When vanadium-site bismuth (Bi_V) (site 2 of 2) in Mo₂V₂S₃Se₅ in Pm (1 in 4) is calculated with LDA, the density of states within about 0.4 eV of the Fermi level is 0.534 states/eV per atom, the spin polarisation near the Fermi level is 2.27 % and the largest spin moment on one atom is 0.434 μB.
When Mo substituting for Hf in HfMn in Fd-3m (1 in 12) is calculated with PBEsol (remark: doubtful), the density of states within about 0.4 eV of the Fermi level is 1.231 states/eV per atom, the spin polarisation near the Fermi level is -0.52 %, the net spin moment of the cell is 0.545 μB and the largest spin moment on one atom is 0.757 μB.
We ran PBEsol on a neutral Te vacancy (site 2 of 3) in Ag3SiTe4 in Pmn21 (32-atom cell) and found that its density of states within about 0.4 eV of the Fermi level is 0.400 states/eV per atom.
When intermetallic Ni₅Cu₇ in P3m1 is calculated with optB88-vdW, the density of states within about 0.4 eV of the Fermi level is 0.929 states/eV per atom, the spin polarisation near the Fermi level is -32.07 % and the largest spin moment on one atom is 0.437 μB.
When a neutral carbon vacancy (V_C) (site 3 of 6) in tantalum niobium titanium carbide (Ta₃Nb₂TiC₆) in P1 (24-atom cell) is calculated with r²SCAN (remark: doubtful: the average over energy may be far from the value at the Fermi level itself, and can even change the other way), the density of states within about 0.4 eV of the Fermi level is 0.315 states/eV per atom.
When antimony-site arsenic (As_Sb) in zirconium platinum antimonide (Zr₆PtSb₂) in P31m (1 in 12) is calculated with r²SCAN, the density of states within about 0.4 eV of the Fermi level is 0.661 states/eV per atom.
We ran optB88-vdW on Pb substituting for As in MgPd7Sb2As2 in C2/m (1 in 8) and found that its density of states within about 0.4 eV of the Fermi level is 0.456 states/eV per atom.
When A15 Mo₃Ir is calculated with BLYP, the density of states within about 0.4 eV of the Fermi level is 1.160 states/eV per atom.
We ran HSE06 on a neutral interstitial boron atom (Bᵢ) in intermetallic Pt₇Ni in Fm3̄m (32-atom cell) (remark: doubtful: the cells may be in different spin or electronic states, so their differences needn't come from the stated change) and found that its density of states within about 0.4 eV of the Fermi level is 0.600 states/eV per atom, its spin polarisation near the Fermi level is -24.97 %, its net spin moment of the cell is 14.56 μB and its largest spin moment on one atom is 1.437 μB.
We ran optB86b-vdW+U on Ga substituting for Mg in Mg2VO4 in Fd-3m (1 in 8) and found that its density of states within about 0.4 eV of the Fermi level is 0.126 states/eV per atom, its spin polarisation near the Fermi level is 99.98 %, its net spin moment of the cell is 4.999 μB and its largest spin moment on one atom is 1.446 μB.
When a neutral gallium antisite on the aluminum site (Ga_Al) in intermetallic EuGa₂Al₂ in I4/mmm (25-atom cell) is calculated with TASK (remark: doubtful: the run may have ended in a false, metastable or unconverged electronic or spin state), the density of states within about 0.4 eV of the Fermi level is 0.476 states/eV per atom, the spin polarisation near the Fermi level is 52.65 %, the net spin moment of the cell is 35.3 μB and the largest spin moment on one atom is 6.552 μB.
We ran r2SCAN+SOC on titanium-site hafnium (Hf_Ti) (site 3 of 5) in titanium vanadium aluminum nitride (Ti₅V₃Al₂N₆) in P3m1 (20% Hf) and found that its density of states within about 0.4 eV of the Fermi level is 0.505 states/eV per atom.
We ran r2SCAN+rVV10+SOC on gallium-site germanium (Ge_Ga) in intermetallic HfFeCoGa in F4̄3m (1 in 8) and found that its density of states within about 0.4 eV of the Fermi level is 0.530 states/eV per atom.
When zirconium carbide (Zr₃C₂) in Immm is calculated with AM05, the density of states within about 0.4 eV of the Fermi level is 0.492 states/eV per atom.
When Pd substituting for Pt (site 2 of 4) in Ca2HfPt7P3 in F222 (1 in 14) is calculated with TM, the density of states within about 0.4 eV of the Fermi level is 0.336 states/eV per atom.
We ran r²SCAN on calcium yttrium rhodium germanide (CaYRh₄Ge₄) in Cmmm and found that its density of states within about 0.4 eV of the Fermi level is 0.417 states/eV per atom.
We ran PBEsol on intermetallic Co₄AgAl₅ in P4/mmm and found that its density of states within about 0.4 eV of the Fermi level is 0.475 states/eV per atom.
When Sr₂Cu₃Se₂O₂ in I4/mmm is calculated with HSE06 (remark: doubtful: a missing or small moment may come from starting with too little spin, or none), the density of states within about 0.4 eV of the Fermi level is 0.173 states/eV per atom.
We ran r²SCAN on gold-site platinum (Pt_Au) in intermetallic CrPd₂Au in P4/mmm (1 in 8) and found that its density of states within about 0.4 eV of the Fermi level is 0.922 states/eV per atom, its spin polarisation near the Fermi level is 54.71 %, its net spin moment of the cell is 28.38 μB and its largest spin moment on one atom is 3.608 μB.
We ran PBEsol on a neutral yttrium vacancy (V_Y) in intermetallic MgY₂Sn₉ in P4/mmm (24-atom cell) and found that its density of states within about 0.4 eV of the Fermi level is 0.508 states/eV per atom.
When intermetallic Ba₂Pd₄CuSn₃ in P4̄m2 is calculated with r²SCAN, the density of states within about 0.4 eV of the Fermi level is 0.545 states/eV per atom.
We ran LDA on C49 hafnium disilicide in Cmcm and found that its density of states within about 0.4 eV of the Fermi level is 0.273 states/eV per atom.
When a neutral titanium vacancy (V_Ti) in intermetallic TiCoAl₅ in P4/mmm (28-atom cell) is calculated with r2SCAN-L, the density of states within about 0.4 eV of the Fermi level is 0.386 states/eV per atom.
We ran r2SCAN+D3(BJ)-ATM on a neutral selenium antisite on the silicon site (Se_Si) in Y₈Si₃Te₃Se in R3̄m (30-atom cell) and found that its density of states within about 0.4 eV of the Fermi level is 0.385 states/eV per atom.